{"compound": "Ti on W's site beside a vacancy of S in free-standing monolayer 2H-WS2", "method": "dielectric-dependent range-separated hybrid r2SCAN", "remark": "depends on the cell's size; such values missed their lab check", "donor level (1+/0) above E_v [eV]": 0.23, "donor level (1+/0) below E_c [eV]": 2.70, "ε(+1/0) − E_vac [eV]": -6.20}
{"compound": "amorphous SiOCN with 11% H and one added Cu atom", "system": "lowest-energy site per supercell, averaged over supercells", "method": "r²SCAN", "remark": "not checked against measurements; the glass is a bond-switching model", "donor level (1+/0) above E_v [eV]": 2.29, "acceptor level (0/1−) above E_v [eV]": 2.52}
{"compound": "α-Al2O3", "space_group": "R-3c", "system": "interstitial Rh, net spin 0 μB at charge +3 and 1 μB at charge +2, in a metastable form at charge +3", "method": "HSE06", "triple donor level (3+/2+) above E_v [eV]": 3.25, "triple donor level (3+/2+) below E_c [eV]": 4.87}
{"compound": "an adatom of In on free-standing monolayer 2H-WSe2", "method": "HSE06", "remark": "such values missed their lab check", "donor level (1+/0) above E_v [eV]": 1.49, "donor level (1+/0) below E_c [eV]": 0.58, "ε(+1/0) − E_vac [eV]": -3.98, "acceptor level (0/1−) above E_v [eV]": 2.30, "acceptor level (0/1−) below E_c [eV]": -0.22, "ε(0/-1) − E_vac [eV]": -3.18}
{"compound": "h-BN", "space_group": "P63/mmc", "system": "Sc on B's site", "method": "G0W0@r2SCAN + r2SCAN+rVV10 relaxation energies", "remark": "less sure for a partly filled d or f shell; may be too deep; the host's gap may be too narrow; not converged with the cell's size; not checked against measurements", "acceptor level (0/1−) above E_v [eV]": 5.59}
{"compound": "4H-SiC", "space_group": "P63mc", "system": "Re on Si's site, on the hexagonal site of Si, net spin 1 μB at charge 0 and 0 μB at charge -1", "method": "HSE06", "acceptor level (0/1−) above E_v [eV]": 2.64, "acceptor level (0/1−) below E_c [eV]": 0.50}
{"compound": "GaSb", "system": "manganese incorporated on the gallium sublattice", "method": "r2SCAN+rVV10 with HSE06 band edges", "remark": "an unsure finite-size correction; spin-orbit coupling matters here, and is left out; less sure for a partly filled d or f shell; this method missed its lab check", "acceptor level (0/1−) above E_v [eV]": 0.12, "acceptor level (0/1−) below E_c [eV]": 0.76}
{"compound": "free-standing 2H-MoTe2 monolayer with Si at the Mo site", "method": "r2SCAN+rVV10", "remark": "such values missed their lab check", "double donor level (2+/1+) above E_v [eV]": -0.56, "double donor level (2+/1+) below E_c [eV]": 1.73, "ε(+2/+1) − E_vac [eV]": -5.63, "donor level (1+/0) above E_v [eV]": 0.02, "donor level (1+/0) below E_c [eV]": 1.16, "ε(+1/0) − E_vac [eV]": -5.06}
{"compound": "1T-ZrSe2 (monolayer, free-standing), defect: Bi adatom", "method": "r2SCAN+rVV10", "remark": "such values missed their lab check", "double donor level (2+/1+) above E_v [eV]": 0.13, "double donor level (2+/1+) below E_c [eV]": 0.71, "ε(+2/+1) − E_vac [eV]": -5.86, "donor level (1+/0) above E_v [eV]": 0.66, "donor level (1+/0) below E_c [eV]": 0.18, "ε(+1/0) − E_vac [eV]": -5.33}
{"compound": "HfZrO4", "space_group": "Cmmm", "system": "interstitial C", "method": "r2SCAN with HSE06 band edges", "remark": "a lower state may be missing; the host's gap may be too narrow", "transition level (4+/2+) above E_v [eV]": 3.13, "transition level (4+/2+) below E_c [eV]": 2.17, "transition level (2+/0) above E_v [eV]": 3.15, "transition level (2+/0) below E_c [eV]": 2.15, "transition level (0/2−) above E_v [eV]": 3.23, "transition level (0/2−) below E_c [eV]": 2.07}
{"compound": "Mg atom inserted into amorphous Al2O3", "system": "lowest-energy site per supercell, averaged over supercells", "method": "DD-PBE0 on r2SCAN geometries", "remark": "not checked against measurements; a learned potential made the glass; charge or spin leaves the guest in some cells; a charge between them is left out, as it didn't stay on the guest", "transition level (2+/0) above E_v [eV]": 5.52}
{"compound": "monoclinic HfO2", "space_group": "P21/c", "system": "Rh on Hf's site, net spin 1 μB at charge -2 and 0 μB at charge -3, in a metastable form at charge -2", "method": "r²SCAN", "remark": "this method missed its lab check", "triple acceptor level (2−/3−) above E_v [eV]": 3.33, "triple acceptor level (2−/3−) below E_c [eV]": 1.25}
{"compound": "Sc atom inserted into amorphous Al2O3", "system": "lowest-energy site per supercell, averaged over supercells", "method": "HSE06 on r2SCAN geometries", "remark": "not checked against measurements; a learned potential made the glass; charge or spin leaves the guest in some cells; an electronic state is unsure", "donor level (1+/0) above E_v [eV]": 5.27}
{"compound": "C on S's site in free-standing monolayer GaS", "method": "r2SCAN+rVV10 with spin–orbit coupling", "remark": "such values missed their lab check", "double donor level (2+/1+) above E_v [eV]": -0.60, "double donor level (2+/1+) below E_c [eV]": 3.41, "ε(+2/+1) − E_vac [eV]": -7.09, "donor level (1+/0) above E_v [eV]": -0.06, "donor level (1+/0) below E_c [eV]": 2.86, "ε(+1/0) − E_vac [eV]": -6.55}
{"compound": "ordered Ge0.25Si0.75", "space_group": "No. 115", "system": "fluorine incorporated on the germanium sublattice, atomically ordered alloy", "method": "HSE06", "remark": "this method missed its lab check", "donor level (1+/0) above E_v [eV]": 0.29, "donor level (1+/0) below E_c [eV]": 0.63}
{"compound": "alpha-quartz GeO2", "system": "fluorine incorporated on the oxygen sublattice", "method": "HSE06", "remark": "the host's gap may be too narrow; this method missed its lab check", "transition level (1+/1−) above E_v [eV]": 4.33, "transition level (1+/1−) below E_c [eV]": 1.52}
{"compound": "alpha-quartz SiO2", "space_group": "No. 154", "system": "iron in an interstitial position, M_tot = 3 μ_B at q = +1, M_tot = 4 μ_B at q = 0, metastable state at q = 0", "method": "HISS", "remark": "this method missed its lab check", "donor level (1+/0) above E_v [eV]": 7.69, "donor level (1+/0) below E_c [eV]": 1.29}
{"compound": "wurtzite AlN", "space_group": "P63mc", "system": "Co on Al's site, in its lowest form at each charge", "method": "HSE06", "remark": "not checked against measurements", "acceptor level (0/1−) above E_v [eV]": 2.11, "pressure coefficient of ε(0/-1) − E_V [meV/GPa]": 15, "pressure coefficient of the depth of the (0/-1) charge transition level below the conduction band edge [meV/GPa]": 29}
{"compound": "ferroelectric LiTaO3", "system": "copper incorporated on the lithium sublattice", "method": "DD-RSH-CAM", "remark": "less sure for a partly filled d or f shell; the carriers may be the host's own; a charge may not be stable; this method missed its lab check", "transition level (4+/3+) above E_v [eV]": 0.77, "transition level (4+/3+) below E_c [eV]": 5.85, "triple donor level (3+/2+) above E_v [eV]": 1.09, "triple donor level (3+/2+) below E_c [eV]": 5.53}
{"compound": "tetragonal ZrO2", "system": "selenium incorporated on the oxygen sublattice", "method": "DD-RSH-CAM", "remark": "an unsure finite-size correction", "transition level (6+/2+) above E_v [eV]": 3.00, "transition level (6+/2+) below E_c [eV]": 3.67}
{"compound": "α-GeSe", "system": "gallium incorporated on the germanium sublattice", "method": "DD-RSH-CAM", "remark": "a charge may not be stable; this method missed its lab check", "donor level (1+/0) above E_v [eV]": 0.38, "donor level (1+/0) below E_c [eV]": 0.91, "acceptor level (0/1−) above E_v [eV]": 0.44, "acceptor level (0/1−) below E_c [eV]": 0.84}
{"compound": "B-Nb2O5", "space_group": "No. 15", "system": "phosphorus in an interstitial position", "method": "r2SCAN with HSE06 band edges", "remark": "a lower state may be missing; an unsure finite-size correction; the host's gap is unsure; the carriers probably lie mostly on the host's atoms", "transition level (5+/4+) above E_v [eV]": 3.13, "transition level (5+/4+) below E_c [eV]": 0.93}
{"compound": "monoclinic Ga2O3", "system": "carbon in an interstitial position, M_tot = 1 μ_B at q = +3, M_tot = 0 μ_B at q = +2, metastable state at q = +2", "method": "HSE06", "remark": "one charge is never the lowest (negative U)", "triple donor level (3+/2+) above E_v [eV]": 2.23, "triple donor level (3+/2+) below E_c [eV]": 1.98}
{"compound": "tetragonal BaTiO3", "space_group": "P4mm", "system": "Ni on Ba's site", "method": "r2SCAN with HSE06 band edges", "remark": "the perfect host is probably unstable at 0 K; not converged with the cell's size; less sure for a partly filled d or f shell; the host's gap is unsure; this method missed its lab check", "double donor level (2+/1+) above E_v [eV]": 0.47, "double donor level (2+/1+) below E_c [eV]": 2.84}